DFT results

Calculations on MgSb₂Se₄ in Cmc2₁, no. 36 with r²SCAN+rVV10 yield an effective mass of electrons along the crystallographic a axis of 0.18 m_0, a me*[010] of 0.65 m_0 and a me* along c of 0.68 m_0.
Calculations on RbLiRe2O8 in C2/m with r²SCAN yield a me*[010] of 3.3 m_0, an electron effective mass at 2° from the a axis of 4.6 m_0 and an effective electron mass at 2° to the ab-plane normal of 18 m_0.